First-principles data

| formula | space group | case | functional | remark | result |
|---|---|---|---|---|---|
| Rh₄Ni | I4/m, tetragonal | at 10 GPa | r²SCAN | without LO-TO splitting | highest zone-center phonon 252 cm-1 |
| HfCuAg | I4mm, tetragonal | - | GGA-PBEsol | - | lowest optical phonon at the zone centre (negative if imaginary) 130.0 cm⁻¹ |
| Ag₂PbSTe₂ | Cmc2₁, orthorhombic | - | DFT-LDA | - | formation energy 0.02 eV/atom |
| Na₂ZnSiSe₄ | I4̄2m, tetragonal | - | DFT-LDA | - | calculated smallest direct gap 1.907 eV |
| V₂PdSi₂ | Immm, orthorhombic | on the lattice of Ti2PdSi2 | MS1 | - | density of states within about 0.2 eV of the Fermi level 0.491 states/eV per atom |
| B2 ScRu | Pm-3m | - | PBEsol+DMFT | - | largest lasting moment of a d shell in the paramagnet 0.086 μB; largest instantaneous moment of a d shell 1.421 μB; mass enhancement of the quasiparticles 1.115 |
| HfNbSi₂O₇ | C2, monoclinic | on the lattice of HfVSi2O7 | CHGNet 0.3.0 (machine-learned potential) | - | lowest optical phonon at the zone centre (negative if imaginary) 59.13 cm⁻¹ |
| Y₂Zr₄Pt₅Rh | I4/mmm, tetragonal | - | rev-vdW-DF2 | - | density of states within about 0.4 eV of the Fermi level 0.812 states/eV per atom |
| Mg₂ZnCdPt₂O₈ | Imm2, orthorhombic | -0.5% uniaxial strain along [010] | DD-RSH-CAM | - | calculated smallest direct gap 3.995 eV |
| LiAgCaPbBr6 | R3 | - | MACE-MPA-0 (machine-learned potential) | - | elastic Debye temperature 121.0 K |
| BaCuAs₂ | R3̄m, rhombohedral | - | r²SCAN | - | calculated band gap 0.00 eV |
| TiNb₂N₃ | P6₃/mmc, hexagonal | - | GGA-PBEsol | - | elastic constant C33 666.2 GPa; elastic constant C44 150.7 GPa; Poisson's ratio (Hill average) 0.259; longitudinal speed of sound in a polycrystal 8.687 km/s; transverse speed of sound in a polycrystal 4.956 km/s; elastic Debye temperature 759.2 K |
| Si₂C₃ | C2/m, monoclinic | - | HSE | - | calculated band gap 1.69 eV |
| TaPd | P4/nmm, tetragonal | - | HSE | - | volume 16.4 Å³/atom |
| Rh2InSn3 | Fmm2 | - | r²SCAN | - | volume 19.7 Å³/atom |
| K3In2Br5 | I4/mmm | - | HSE | - | lowest optical phonon at the zone centre (negative if imaginary) 16.17 cm⁻¹ |